formula, space group, system, method, remark, result
V_O + NH near the interface of a-SiO2 on a-InGaZnO4 (model no. 2), -, at a depth of 1.7 Å in amorphous SiO2 from interface 1, HISS, one site in one model; includes a wider rearrangement of the stack; the passivant doesn't stay bonded at the defect; not checked against measurements, "reaction energy for passivation with N2 and H2 molecules as sources and sinks of atoms (negative if exothermic), E_F at mid-gap of amorphous InGaZnO4 -1.60 eV; ΔE_rxn for passivation from NH3 releasing H2 (exothermic negative), at mid-gap E_F of amorphous InGaZnO4 -0.37 eV"
the reaction Rh(cod)(Cp)* → Rh(cyclo[CH2CH2CHCHCH2CHCHCH])(Cp)* + H* on Rh(111) precovered with 7.6 O per nm², -, "1.57 nm² cell, cod: 1,5-cyclooctadiene", rev-vdW-DF2, "the layer rearranges into a higher form than its reference, and a lower one may exist; the search may have missed a lower arrangement of the layer", "d(C–H) at the transition state for the bond being cleaved 1.60 angstrom; absolute value of the transition-state imaginary frequency, frozen slab 734 cm^-1; transition-state net Bader charge of the adsorbate 0.63 e; ZPE(TS) − ZPE(reactant state) -0.13 eV"
Sc(CH3NCH2) adsorbed on the Al/Sc termination of Al3Sc(111), -, -, rev-vdW-DF2, -, d(Sc–N) in the adsorbate 2.09 angstrom; maximum C–N bond distance in the adsorbate 1.47 angstrom
Ni(CH3CH(CH3)NC(CH2)NCH(CH3)CH3)(iPr-amd) adsorbed on Ni/Si-terminated NiSi(111), -, "iPr-amd: N,N'-diisopropylacetamidinate", rev-vdW-DF2, "this method missed its lab check; some starts fell apart, so it may be short-lived", "ΔE_form (ref. Ni(s), CH4(g), NH3(g), H2(g)) 10.86 eV"
a-HfO2 (6.7 OH/nm²), -, "reaction Ru(PhEt)(Et-chd) → Ru(PhEt)* + Et-chd (Ru(PhEt)(Et-chd) = (1-ethyl-1,4-cyclohexadiene)(ethylbenzene)ruthenium), 1.19 nm² supercell", HSE06-D3(BJ)//r2SCAN+rVV10, r2SCAN+rVV10 missed its lab check on barriers; a higher saddle may lie on the way; a lower path may exist; a structure isn't fully relaxed; one patch of a glass that a learned potential made; the saddle may be that of another motion, TS energy relative to separated reactants 0.88 eV
1T-HfS2, -, Si_Hf defect, r2SCAN+rVV10 with HSE06 band edges, a charge may not be stable, transition level ε(+2/0) measured from the VBM 0.09 eV; transition level ε(+2/0) measured down from the CBM 1.77 eV; transition level ε(0/-1) measured from the VBM 1.56 eV; transition level ε(0/-1) measured down from the CBM 0.29 eV; transition level ε(-1/-2) measured from the VBM 1.73 eV; transition level ε(-1/-2) measured down from the CBM 0.12 eV
LiPdIn2, Fm-3m, -, r²SCAN, -, lattice parameter a 6.554 angstrom
bare Cu(111) versus amorphous SiO2 with 4.1 OH per nm², -, "initial uptake of trichloro(cyclopentadienyl)hafnium with no inhibitor, precursor at 10 Pa", transition-state theory on r2SCAN+rVV10 (no better than guessing on published processes), "this method missed its lab check on sticking probabilities; first steps on ideal surfaces, not a film's selectivity; one patch of a glass that a learned potential made; the limits are for a further step that takes 1 s or no time; the slab has a lower form; this approach missed its lab check on selectivity; uptake on SiO2 may be too low", lower bound on the base-10 logarithm of the uptake rate on Cu(111) relative to SiO2 at 150 °C -1.7; lower bound on the base-10 logarithm of the uptake rate on Cu(111) relative to SiO2 at 250 °C -3.5; lower bound on the base-10 logarithm of the uptake rate on Cu(111) relative to SiO2 at 350 °C -4.8; upper estimate of log10 of the uptake rate on Cu(111) relative to SiO2 at 150 °C 1.2; upper estimate of log10 of the uptake rate on Cu(111) relative to SiO2 at 250 °C 2.2; upper estimate of log10 of the uptake rate on Cu(111) relative to SiO2 at 350 °C 2.8